CdWSe4 in P2/c; DFT-LDA (remark: doubtful: it includes the strain energy of another functional's geometry); ΔEf -0.19 eV per atom